First-principles data

[rev-vdW-DF2] Ca3SnBr8 [No. 156]: mean atomic volume = 32.7 Å3/atom
[r2SCAN] AgIn [No. 12], -3.6% isotropic strain within the (001) plane: mean atomic volume = 20.0 Å3/atom